DFT results

When Ra$_{2}$SrNpO$_{6}$ [P2$_{1}$/c] is calculated with HSE06, the calculated band gap is 4.4 eV.
We ran r2SCAN on NaLiMgCl4 [Imma] and found that its VB1–VB2 splitting is 0.00 eV.
We ran r2SCAN+rVV10 on S [Fddd] and found that its conduction-band effective mass is 1.00 m0.
We ran r2SCAN on BaCu$_{3}$Ge$_{2}$ [C2/m] and found that its average Bader volume per Ba atom is 27.0 Å3, its average Bader volume per Cu atom is 14.4 Å3 and its average Bader volume per Ge atom is 22.0 Å3.
When V$_{4}$O$_{5}$F$_{7}$ [P1] is calculated with r2SCAN+U shifted to the HSE06 gap, the calculated onset–gap separation (E$_{onset}$ − E$_{gap}$) is 0.10 eV, the direct absorption edge (α = 10 μm⁻¹) is 3.13 eV, the optical absorption coefficient for vertical transitions at a wavelength of 589 nm is 0.00 per μm and the limiting efficiency of a 0.5-micrometre-thick solar cell based on the direct absorption spectrum is 7.1 %.
When Ra(OH)$_{2}$·H$_{2}$O [P2$_{1}$/m] is calculated with r2SCAN, the formation energy per atom is -1.6 eV per atom.
We ran r2SCAN on Mg5Rh4Zn [P4/mmm] and found that its volume-normalised absorption cross-section of a small spherical particle in water over 400–700 nm is 23 μm²/μm³ and its volume-normalised absorption cross-section of a small spherical particle in water over 700–1350 nm is 4.6 μm²/μm³.
We ran r2SCAN on Ac$_{2}$Au$_{3}$Al$_{4}$Ge [P-4m2] and found that its density of states at the Fermi level with spin-orbit coupling is 0.37 per eV per atom.
We ran r2SCAN on Y$_{2}$Ge$_{2}$O$_{7}$ [P-1] and found that its formation energy per atom is -2.8 eV per atom.
We ran r2SCAN on LaCoAl$_{4}$ [Pmma] and found that its calculated band gap is 0.0 eV.
When NaAg(NO$_{3}$)$_{2}$ [C2/c] is calculated with r2SCAN, the formation energy per atom is -0.6 eV per atom.
When VIr$_{3}$In$_{2}$ [P4/mmm] is calculated with r2SCAN, the magnitude of the V spin magnetic moment with spin-orbit coupling is 0.78 μ_B.
When FeIn$_{2}$SbO$_{7}$ [Imma] is calculated with r2SCAN+U, the average Bader volume per Fe atom is 7.8 Å3, the average Bader volume per In atom is 12.1 Å3, the average Bader volume per Sb atom is 8.7 Å3 and the average Bader volume per O atom is 12.5 Å3.
When C18H32Cl2N12O4Zn [P-1] is calculated with r2SCAN+rVV10, the EFG V$_{zz}$ (Zn) is 1.03 ×10²¹ V/m², the Zn quadrupolar asymmetry parameter η$_{Q}$ is 0.36, the absolute value of the nuclear quadrupole coupling constant of zinc is 3.05 MHz, the max. NQR freq. (Zn) is 0.894 MHz, the EFG V$_{zz}$ (Cl) is 1.85 ×10²¹ V/m² and the Cl quadrupolar asymmetry parameter η$_{Q}$ is 0.19.
When Ag$_{4}$InGa$_{4}$ [P4$_{2}$/nmc] is calculated with r2SCAN, the average Bader volume per Ag atom is 19.8 Å3, the average Bader volume per In atom is 22.8 Å3 and the average Bader volume per Ga atom is 16.6 Å3.
When Ca2AgSb [P4/mmm] is calculated with r2SCAN+rVV10, the reflectivity (450 nm) is 44 %, the reflectivity (550 nm) is 39 %, the reflectivity (633 nm) is 46 % and the reflectivity (650 nm) is 49 %.